Computed values

Formula & System & Functional & Remark & log10 of the fractional coverage of physisorbed or chemisorbed intact molecules in equilibrium with the gas at 250 °C, not counting reactions \\
\hline
a-SiO$_{2}$ slab with 4.1 surface OH per nm² & (benzene)(1,3-cyclohexadiene)ruthenium adsorbed on a full inhibitor layer of acetic acid (bound by AcOH + OH* → C2H3O2* + H2O; 3.4 per nm²), in-plane cell area 1.45 nm², pressure of the gas 10 Pa & transition-state theory on HSE06-D3(BJ)//r2SCAN+rVV10 & not checked against measurements; one patch of a glass that a learned potential made; the slab has a lower form; with estimated vibrations & -7.3 \\
amorphous Si$_{3}$N$_{4}$ with surface densities of 4.3 NH$_{2}$ and 4.3 NH per nm² & bis(ethylcyclopentadienyl)ruthenium adsorbed on a full inhibitor layer of benzotriazole (bound by benzotriazole + NH2* → C6H4N3* + NH3; 3.4 per nm²), less one molecule per cell,, in-plane cell area 1.16 nm², pressure of the gas 10 Pa & transition-state theory on ωB97M-V//r2SCAN+rVV10 & not checked against measurements; one patch of a glass that a learned potential made; the slab has a lower form; with estimated vibrations & -2.3 \\
bare W(110) & HfCl4 adsorbed on a full inhibitor layer of pyrrole (bound by pyrrole → C4H4N* + ½ H2; 4.7 per nm²), less one molecule per cell,, 1.48 nm² cell, gas at 10 Pa & transition-state theory on optB88-vdW//r2SCAN+rVV10 & not checked against measurements; with estimated vibrations & -2.9 \\